CaAl₂Bi₂ in #166 | PBEsol | heat of formation -0.23 eV/atom